| compound | symmetry | case | method | result |
|---|---|---|---|---|
| AuIn2 | Fm-3m | +2% uniaxial strain along [110], other dimensions held | GGA-PBEsol | density of states N(E) averaged over approximately E_F ± 0.2 eV 0.351 states/eV per atom; average v_F 11.32 10⁵ m/s; direction-averaged Drude plasma frequency 7.277 eV; ρ × λ (directional average) 11.46 10⁻¹⁶ Ω m²; strain energy 2.792 meV atom⁻¹; uniaxial stress σ (positive in tension) 1.870 GPa |
| tetragonal LiAlGe (lithium aluminum germanide) | I41md | - | PBE+D3(BJ) | density of states N(E) averaged over approximately E_F ± 0.2 eV 0.346 states/eV per atom |
| hexagonal TiZr2NbN4 (titanium zirconium niobium nitride) | P-6m2 | - | GGA-PBE | density of states N(E) averaged over approximately E_F ± 0.2 eV 0.409 states/eV per atom |
| hexagonal NiAl (nickel monoaluminide) | P-6m2 | - | r²SCAN | density of states N(E) averaged over approximately E_F ± 0.2 eV 0.359 states/eV per atom; average v_F 6.477 10⁵ m/s; direction-averaged Drude plasma frequency 6.263 eV; ω_p (basal plane) 4.889 eV; intraband plasma energy for polarisation parallel to the c axis 8.358 eV; ρ × λ (directional average) 10.16 10⁻¹⁶ Ω m² |